Calculated properties

We ran r²SCAN on O-site vacancy in a low-density amorphous InGaZnO4 model (4.75 g/cm³) (168-atom supercell, sample 6, EF at the CBM, referenced to ½O2) (remark: a learned potential made the glass; not checked against measurements) and found that its defect formation energy at the lowest-energy site, q = +2 is 2.57 eV and its defect formation energy at the lowest-energy site, q = 0 is 2.61 eV.